Computed values

PBEsol gives ordered LaMg1.5Cd2.5 (Amm2, #38) (remark: doubtful: the cell and its end members may not have kept one structure) a ΔH_mix relative to LaCd4 (I4/mmm) and LaMg4 (I4/mmm) of -30.59 meV per atom.